Calculated properties

Si on Hf's site near the interface of HfO2/SiO2 on Si(001), 0.2 Å into the amorphous SiO2 from interface 3, the second interface of SiO2 with HfO2, at a site bonded to 6 O | TASK (remark: one site in one model; shallow levels aren't counted) | defect charge stable across the Si bandgap 0.00 e
missing O atom near the Si(001) interface with nitrided SiO2, 2-coordinated site (all Si) in amorphous SiO2, 1.1 Å away from interface 1 | TASK (remark: one site in one model; shallow levels aren't counted) | defect charge stable across the Si bandgap 0.00 e
H-decorated B_Si near the (001) Si–Si4O5N2 interface, located in Si, interface 1 at a distance of 3.5 Å | r2SCAN (remark: one site in one model; shallow levels aren't counted) | defect charge stable across the Si bandgap 0.00 e
Si vacancy near the Si3N4/Si(111) interface, site with 4 bonded Si neighbours, 1.7 Å into Si from interface 1 | HISS (remark: one site in one model; shallow levels aren't counted; the defect moves or rebonds away from this site) | defect charge stable across the Si bandgap 0.00 e